Calculated properties

hybrid DFT (HSE06) gives interstitial H in a non-crystalline In-Sn-Zn mixed oxide (In:Sn:Zn = 3:1:2 by moles of metal) (mean of 5 sites each with 2 In neighbours, EF = E_CBM, ½H2 reference) (remark: a learned potential made the glass; not checked against measurements) a formation energy in charge state -1 (hydride configurations only for charge -1) of 1.33 eV.

transition-state theory with Eckart tunneling on PBE0-D3(BJ)//ωB97X-D3(BJ) predicts that the reaction of NbCl5 with CH3CH2OH to form Nb(CH3CH2O)Cl4 and HCl in the gas phase (remark: the same calculation in ωB97M-V missed its lab check on rates; overstated, as the saddle lies below the reactants) has a log10 k at 100 °C (high-pressure limit, k in cm³ molecule⁻¹ s⁻¹) of -13.6, a log10 k at 200 °C (high-pressure limit, k in cm³ molecule⁻¹ s⁻¹) of -13.8, a log10 k at 300 °C (high-pressure limit, k in cm³ molecule⁻¹ s⁻¹) of -13.9 and a log10 k at 400 °C (high-pressure limit, k in cm³ molecule⁻¹ s⁻¹) of -14.0.

DFT (r2SCAN) gives a Zn atom (bonded to 4 O; 3.98 Å from the defect) at an O vacancy with one H 3.5 Å away (charge -1; as H on metal; the missing O was bonded to 1 In and 3 Zn; the metals nearest to the vacant site are In at 1.6 Å, Zn at 1.9 Å, Zn at 2.6 Å, Zn at 2.6 Å and Zn at 3.0 Å) in amorphous In-Zn oxide (In:Zn = 1:5) (remark: such values missed their lab check; a learned potential made the glass; metals trap two of the electrons, and in HSE06 such forms are almost never as stable as charge +1; includes a lasting rearrangement of the glass) a ⁶⁷Zn quadrupole coupling C_Q (eQV_zz/h) of 44.8 MHz and a quadrupolar asymmetry parameter ηQ of 0.29.

DD-r2SCAN predicts that the complex formed by a boron atom occupying a carbon lattice site and a carbon-site vacancy in 4H-carborundum (P63mc) (on two quasi-cubic C lattice sites, total spin moment 1 μB in the 0 charge state and 0 μB in the -1 charge state) (remark: a lower electronic state was found; from an extrapolated curve; such barriers missed their lab check, and real ones can be far lower) has a classical hole-capture energy barrier from the crossing of the configuration-coordinate curves, initial charge -1 of 1.37 eV.

r2SCAN+rVV10 gives initially bare GaN(10-10), after adsorbing 3.0 HBr per nm² (0.99 nm² cell) a mean Bader charge before modification of surface N bonded to 1 H of the added atoms of -1.59 e, a Q_Bader (mean, after modification) of surface N bonded to 1 added H of -1.50 e, a mean N–Ga back-bond length before modification, for back bonds that stay intact, surface N bonded to 1 of the added H of 1.858 Å and a dbb(N–Ga), mean over intact back bonds, after modification, surface N bonded to 1 added H of 1.938 Å.

HISS gives Al_In with added F near the a-HfO2/a-In2O3 interface (d_int = 3.0 Å (in a-In2O3, from interface #1)) (remark: one site in one model; not checked against measurements) an E_bind of F (isolated-atom reference, positive = stable against loss of the atom), same charge +1 with and without the atom of 4.03 eV, an E_bind of F (isolated-atom reference, positive = stable against loss of the atom), same charge 0 with and without the atom of 2.92 eV, a dissociation energy for release of a free F atom, EF = E_VBM of a-In2O3 of 1.30 eV and an Eb(F) at EF = midgap of a-In2O3 (vs. free F atom, Eb > 0 means bound) of 2.78 eV.

r2SCAN+rVV10//rev-vdW-DF2 gives the reaction Ti(CH3C(CH3)O)* → Ti* + CH3C(CH3)O* on Si/Ti-terminated C54-TiSi2(131) (axes a < b < c) (remark: this method puts whole depositions too far uphill) a surface reaction energy ΔE, each adsorbate in its own cell of 0.79 eV.

DFT (r2SCAN) gives a Zn atom (bonded to 4 O; to 5 O without the defect; 3.40 Å from the defect) at an O vacancy holding one H (charge -1; as H on metal; the missing O was bonded to 1 Ga and 3 Zn; nearest metals Zn at 1.8 Å, Zn at 1.9 Å, Ga at 2.3 Å, Zn at 2.4 Å and Zn at 3.3 Å) in amorphous GaZnO_x (Ga/Zn = 1/2) (remark: not checked against measurements; a learned potential made the glass; metals trap two of the electrons, and in HSE06 such forms are almost never as stable as charge +1; includes a lasting rearrangement of the glass; without the cell's charged background, about 0.2 eV higher per unit of positive charge; with the core hole its sign may differ) a Zn 1s BE shift (initial state only) vs. mean Zn BE of the defect-free film of -0.10 eV and an initial-state ΔBE(Zn 1s) vs. the same atom without the defect of -0.08 eV.

r2SCAN molecular dynamics predicts that the recoil ejection of Cu from the surface of initially clean Cu(111) surface with O at a coverage of 4.6 × 10¹⁴ cm⁻² (Cu kicked along the outward surface normal with 6.947 eV, bonded by 9 Cu-Cu and 1 Cu-O bonds, 1.10 Å beneath the topmost atom, 0.66 nm² supercell, T = 0 K, single trajectory) has an E_kin,⊥ of the Cu atom at 13.01 fs of 6.15 eV, an E_kin,⊥ of the Cu atom at 23.59 fs of 5.52 eV, an E_kin,⊥ of the Cu atom at 36.99 fs of 4.81 eV, an E_kin,⊥ of the Cu atom at 49.1 fs of 4.04 eV, an E_kin,⊥ of the Cu atom at 65.36 fs of 3.09 eV and an E_kin,⊥ of the Cu atom at 83.3 fs of 2.26 eV.

PBEsol ΔSCF on r2SCAN+rVV10 geometries predicts that a C atom (in C2H5; bonded to 3 H and C; one of 2 alike) of the adsorbed product of the step ZnEt* → Zn* + Et* (earlier: ZnEt2 dissociates at its bond to Et) on clean (100) surface of germanium with p(2×2) ordering of buckled dimers (surface coverage 0.78 nm⁻²) (remark: its lab check passed, but had no case like this; the product may have lower forms) has a binding energy Eb of the carbon 1s level with respect to the vacuum level of the surface without adsorbates (calibrated to one measured line) of 289.43 eV.

HSE06 on r2SCAN geometries predicts that an O atom (bonded to 3 Ga; 2.94 Å from the defect) at interstitial H (charge -1; as H on metal; nearest metals Zn at 1.7 Å, Ga at 1.8 Å, Zn at 3.1 Å, Zn at 3.2 Å and Ga at 3.2 Å) in amorphous Ga-Zn oxide (Ga:Zn = 1:1) (remark: such values missed their lab check; a learned potential made the glass; usually not the lowest form at this charge) has a ¹⁷O C_Q of 5.40 MHz.

r2SCAN+rVV10 gives an unsupported 6-cation-layer HfO2 (100) slab cleaved from the antipolar Pbca phase (Miller indices refer to a 10.0 × 5.2 × 5.0 Å cell, 1 O per 26 Å² cell on each surface replaced by 2 F each) (remark: not checked against measurements; the bare film is only metastable) a substitution energy per O replaced with 2 F, relative to the clean slab, with HF as reactant and H2O as by-product (negative if exothermic) of -2.781 eV and a shift in bulk-based ionization potential from the bare-slab value (averaged over both surfaces) of 1.23 eV.

optB88-vdW//rev-vdW-DF2 gives the reaction Al(CH3CH(CH2)CH3)3(g) + Ru(EtCp)2(g) → RuAl(s) + 3 CH3C(CH2)CH3(g) + 14/3 CH3CCH(g) + 7/6 H2(g) (remark: this method missed its lab check, putting depositions too far uphill) a reaction energy (electronic) of 9.07 eV, a free energy of reaction, ΔGr, at 200 °C and a partial pressure of 1 bar for each gas of 2.64 eV, a free energy of reaction, ΔGr, at 300 °C and a partial pressure of 1 bar for each gas of 1.46 eV and a free energy of reaction, ΔGr, at 400 °C and a partial pressure of 1 bar for each gas of 0.29 eV.

ωB97M-V without VV10//ωB97X-D3(BJ) gives gaseous MoO2Cl2(thf) (name: dichlorodioxo(tetrahydrofuran)molybdenum) (remark: not checked against measurements) an isotropic static electronic polarizability of 18.2 Å^3.

DFT (PBEsol) gives the tin-containing Σ = 3 (111)[1-10] symmetrical tilt (coherent twin) boundary in face-centred cubic Rh (areal solute density 1.33 atoms/nm²) (remark: the same calculation in r2SCAN missed its lab check; the solute's site lies off the boundary plane) an impurity segregation energy at its preferred segregation site, relative to its preferred site in bulk rhodium (negative if bound) of -0.04 eV.

r2SCAN+rVV10 predicts that the reaction SiCl4 → SiCl3* + Cl* (dissociative adsorption) on pristine Pt(111) surface (periodic surface cell, 1.07 nm²) (remark: its electronic state is in doubt) has a R(Si-Cl) in the transition-state geometry, bond broken of 2.37 Å and a lower bound on the imaginary mode frequency at the first-order saddle point of 36 cm⁻¹.

DFT (r2SCAN) gives TiO2 (I41/amd) (anatase structure, in tension along [001], other stresses relaxed) an initial modulus of elasticity of 122 GPa.

G0W0@ωB97X-D3(BJ)//ωB97X-D3(BJ) predicts that gaseous Ga(EtCp)Me2 (name: (ethylcyclopentadienyl)dimethylgallium) (remark: not checked against measurements) has a binding energy of occupied level 14, counted from the highest, with levels of like energy grouped of 20.2 eV, a binding energy of occupied level 15, counted from the highest, with levels of like energy grouped of 21.7 eV, a binding energy of occupied level 16, counted from the highest, with levels of like energy grouped of 22.0 eV, a binding energy of occupied level 17, counted from the highest, with levels of like energy grouped of 22.2 eV, a binding energy of occupied level 18, counted from the highest, with levels of like energy grouped of 24.7 eV and a binding energy of occupied level 19, counted from the highest, with levels of like energy grouped of 25.2 eV.

rev-vdW-DF2 gives CH2CHC(ads) → CHCHC(ads) + H(ads) on the Ir(100) surface (remark: not checked against measurements) a surface reaction energy ΔE, each adsorbate in its own cell of -0.19 eV.

rev-vdW-DF2 gives AlH3(N(CH3)3) adsorbed on Al/Rh-terminated RhAl(110) precovered with 15.8 Al per nm² (1.01 nm² cell) (remark: this method missed its lab check on clean surfaces; the surface itself rearranges; an adsorbed state may be short-lived) a surface binding energy of the adsorbate, Eb (negative if bound) of -1.30 eV.

transition-state theory on rev-vdW-DF2 on r2SCAN+rVV10 geometries gives one Se atom on isolated graphene with one C6 ring removed and the dangling bonds of its 6 rim carbons each saturated by one H (remark: not checked against measurements; the atom probably desorbs more easily than it passes; rough, by a factor of ten or more; no tunnelling) a decadic logarithm of the rate coefficient in s⁻¹ for surmounting the through-sheet barrier from the landing site at 25 °C of -6.1 and a decadic logarithm of the rate coefficient in s⁻¹ for surmounting the through-sheet barrier from the landing site at 400 °C of 4.2.

HSE06 on r2SCAN geometries gives an In atom (bonded to 5 O; 3.23 Å from the defect) at interstitial H (charge -1; as a hydroxyl; nearest metals In at 2.6 Å, In at 2.6 Å, In at 2.9 Å, In at 3.2 Å and In at 3.5 Å) in amorphous InGaO_x (In/Ga = 3/1) (remark: such values missed their lab check, which had only other elements; a learned potential made the glass; metals trap two of the electrons, and in HSE06 such forms are almost never as stable as charge +1) a ¹¹⁵In NQCC (C_Q) of 353 MHz.

RPBE//rev-vdW-DF2 gives CHN(CH)CH2CH2N adsorbed on Co/Si-terminated CoSi2(110) (remark: the same calculation in rev-vdW-DF2 missed its lab check) a formation energy E_f with respect to gaseous CH4, NH3 and H2 of 6.05 eV.

hybrid DFT (HSE06) predicts that interstitial H near the interface of nitrided SiO2 on the polar faces of 4H-SiC (4.7 Å into the 4H-SiC from interface 2, the C face, (000-1), of 4H-SiC against nitrided SiO2, bonded to 1 C at charge +1, bonded to 4 Si at charge -1) (remark: one site in one model) has a total spin magnetization in charge state 0 of 1 μ_B, an IAO-based partial atomic charge on H at total charge 0 of 0.01 e and a largest Hirshfeld atomic magnetic moment, on H, in charge state 0 of 0.27 μ_B.